Simulation summary

- θ-Al2O3, Ga–Mg complex (Ga_Al–Mg_Al), charge +1, spin 1, on the Al site with 4 O at a mean 1.77 Å and the Al site with 6 O at a mean 1.93 Å, about C1 symmetry, nucleus: O with 3 Al at 1.77 to 1.87 Å, 2.63 Å from the atom with the most spin: hybrid DFT (HSE06) net p-electron spin within the atom's projector augmented-wave sphere 0.051 electrons
- monoclinic HfO2, Sc–H complex (Sc_Hf–H_i), charge -1, spin 1/2, about C1 symmetry, nucleus: O with 4 Hf at 2.11 to 2.28 Å, 2.19 Å from the atom with the most spin: hybrid DFT (HSE06) (remark: this charge is never the stable one) net p-electron spin within the atom's projector augmented-wave sphere 0.027 electrons